Calculated properties

Within r²SCAN, K2SnTe5 (I4/mcm) is found to have a theoretical density of 4.16 g/cm3, an energy relative to competing phases of 102 meV atom⁻¹ and a cohesive energy (E_coh) of 2.58 eV per atom. Experimentally, K2SnTe5 (tetragonal, I4/mcm) has a density of 5.02 g/cm³ (X-ray density).

Within r²SCAN, orthorhombic RuFeKF7 (Imma) is found to have a theoretical density of 3.62 g/cm3 and a cohesive energy (E_coh) of 4.22 eV per atom.

monoclinic VMnF7 (C2/m) was studied in r²SCAN+U, where its theoretical density equals 3.12 g/cm3 and its energy relative to competing phases equals 19 meV atom⁻¹.

Within r²SCAN, triclinic Ca2O12Br3 (P1) is found to have a theoretical density of 3.43 g/cm3, an energy relative to competing phases of 129 meV atom⁻¹ and a cohesive energy (E_coh) of 3.18 eV per atom.

Within r²SCAN, orthorhombic GaGe2As (Pmm2) is found to have a theoretical density of 5.27 g/cm3, an energy relative to competing phases of 16 meV atom⁻¹ and a cohesive energy (E_coh) of 3.58 eV per atom.

orthorhombic MnCr2C2 (Pnma) was studied in GGA-PBE, where its theoretical density equals 7.08 g/cm3, its energy relative to competing phases equals -7 meV atom⁻¹, its cohesive energy (E_coh) equals 5.68 eV per atom and its electronic DOS g(EF) equals 0.64 per eV per atom.

Within r²SCAN, tetragonal AlMnIr2 (I4/mmm) is found to have a theoretical density of 14.19 g/cm3, an energy relative to competing phases of 17 meV atom⁻¹, a cohesive energy (E_coh) of 6.02 eV per atom and an electronic DOS g(EF) of 0.48 per eV per atom.

Within r²SCAN+U, rhombohedral UMnSr2O6 (R-3) is found to have a theoretical density of 6.56 g/cm3. Experiment gives UMnSr2O6 (distorted perovskite, P21/c) a density of 6.6 g/cm³ (from lattice constant, X-ray).

Within r²SCAN+U+rVV10, MnO(OH) (Cmc21) is found to have a theoretical density of 4.00 g/cm3 and an energy relative to competing phases of 40 meV atom⁻¹. When MnO(OH) (manganite, P21/c) is measured, the density is 4.3 g/cm³ (specific gravity).

tetragonal IrEuSi3 (I4mm) was studied in r²SCAN, where its theoretical density equals 8.08 g/cm3, its energy relative to competing phases equals -49 meV atom⁻¹, its cohesive energy (E_coh) equals 5.43 eV per atom and its electronic DOS g(EF) equals 0.50 per eV per atom.

Within r²SCAN, tetragonal MgLa2Sb4 (I-4m2) is found to have a theoretical density of 6.03 g/cm3, an energy relative to competing phases of 37 meV atom⁻¹, a cohesive energy (E_coh) of 3.80 eV per atom and an electronic DOS g(EF) of 0.22 per eV per atom.

Within r²SCAN, rhombohedral Zn3Cu5Mg4Sc2 (R-3m) is found to have a theoretical density of 5.29 g/cm3, a cohesive energy (E_coh) of 2.90 eV per atom and an electronic DOS g(EF) of 0.364 per eV per atom.